Computed values

[RPBE] bulk diffusion of ruthenium in bcc molybdenum (remark: the same calculation in r2SCAN missed its lab check): substitutional ruthenium energy relative to the most stable ruthenium state there = 0.00 eV, substitutional ruthenium–molybdenum vacancy pair energy relative to the most stable ruthenium state there = 2.41 eV